First-principles data

We ran SevenNet-l3i5 (machine-learned potential) on AuMgRbSe$_{2}$ in P2/c, no. 13 and found that its compression modulus is 17 GPa.
We ran SevenNet-0 (machine-learned potential) on AlAsGa$_{2}$O$_{7}$ in Cm, no. 8 and found that its compression modulus is 143 GPa.
When Al$_{2}$InNP$_{2}$ in I-4m2, no. 119 is calculated with DFT (PBEsol), the compression modulus is 98 GPa.
We ran HSE06+D3(BJ) on InS$_{3}$Si in P-31m, no. 162 and found that its compression modulus is 42 GPa.
When C$_{3}$Nb$_{2}$V in P-3m1, no. 164 is calculated with DFT (PBEsol), the compression modulus is 318 GPa.
When Bi$_{4}$Cl$_{4}$OS$_{3}$ in P3m1, no. 156 is calculated with rVV10, the compression modulus is 26 GPa.
We ran PET-OMAD-S (machine-learned potential) on Ca$_{7}$MgSi$_{4}$ in P-43m, no. 215 and found that its compression modulus is 40 GPa.
We ran HSE06 hybrid DFT on CuSbS in Pmn21 and found that its compression modulus is 67 GPa.
We ran PET-OMat-S (machine-learned potential) on GaMgSc$_{2}$ in P4/mmm, no. 123 (remark: doubtful: it relaxed to a cell whose proportions differ from the given one's by over 8%) and found that its compression modulus is 62 GPa.
When Ni5ZnAl2 in Cmmm is calculated with SevenNet-l3i5 (machine-learned potential), the compression modulus is 181 GPa.
We ran PET-MAD-S 1.6+D3(BJ) (machine-learned potential) on CdCl$_{6}$Si in R-3, no. 148 and found that its compression modulus is 39 GPa.
When ordered BeCd$_{0.5}$Hg$_{0.5}$Se$_{2}$ in I-4, no. 82 is calculated with DFT (PBEsol), the compression modulus is 64 GPa.
When HgI$_{4}$Li$_{2}$ in P-42m, no. 111 is calculated with DFT-LDA, the compression modulus is 17 GPa.
We ran EAM (force field) on Cu$_{3}$Ni$_{2}$Pt in P-6m2, no. 187 and found that its compression modulus is 140 GPa.
We ran r2SCAN meta-GGA on Pd$_{2}$W in Immm, no. 71 and found that its compression modulus is 262 GPa.
When ordered MnCo$_{2}$In$_{1.5}$Ga$_{1.5}$ in I4/mmm, no. 139 is calculated with DFT (PBEsol), the compression modulus is 138 GPa.
We ran SOGGA on Ba2SbBr in P4/mmm and found that its compression modulus is 29 GPa.
When Al$_{2}$CuRu in Fm-3m, no. 225 is calculated with DFT (PBEsol), the compression modulus is 175 GPa.
When Cu$_{2}$HgS$_{2}$Se$_{2}$Si in Fmm2, no. 42 is calculated with PET-MAD-S 1.6 (machine-learned potential), the compression modulus is 66 GPa.
We ran DFT (PBEsol) on AlO$_{4}$V in F-43m, no. 216 and found that its compression modulus is 100 GPa.
When AlAsSeSi in P3m1, no. 156 is calculated with optB88-vdW, the compression modulus is 33 GPa.
When Cl$_{4}$Cs$_{2}$I$_{2}$Sn in I4/mmm, no. 139 is calculated with PET-OMAD-S (machine-learned potential), the compression modulus is 10 GPa.
When Br$_{2}$S$_{2}$Zr in C2/m, no. 12 is calculated with PET-OMat-S+D3(BJ) (machine-learned potential), the compression modulus is 22 GPa.
We ran r2SCAN meta-GGA on Hg4S2SeTe in Cm and found that its compression modulus is 46 GPa.
When LiHg2BSe4 in I-4 is calculated with MACE-MPA-0 (machine-learned potential), the compression modulus is 44 GPa.
We ran DFT (PBEsol) on Ag$_{2}$Cd$_{2}$P$_{4}$Sr$_{3}$ in P-3m1, no. 164 and found that its compression modulus is 62 GPa.
We ran PET-OMat-S (machine-learned potential) on CaCuLaPt in P3m1, no. 156 and found that its compression modulus is 59 GPa.
When Al$_{2}$MnPd$_{9}$ in P-3m1, no. 164 is calculated with DFT (PBEsol), the compression modulus is 187 GPa.
When Mg2ZnCd3Se6 in P1 is calculated with r2SCAN meta-GGA, the compression modulus is 52 GPa.
We ran PET-OMat-S (machine-learned potential) on Rb2KInI2Br2 in P2/m and found that its compression modulus is 11 GPa.
When Ag$_{2}$As$_{2}$La in P-3m1, no. 164 is calculated with SevenNet-l3i5 (machine-learned potential), the compression modulus is 65 GPa.
When Mg2LaAg in F-43m is calculated with DFT (PBEsol), the compression modulus is 51 GPa.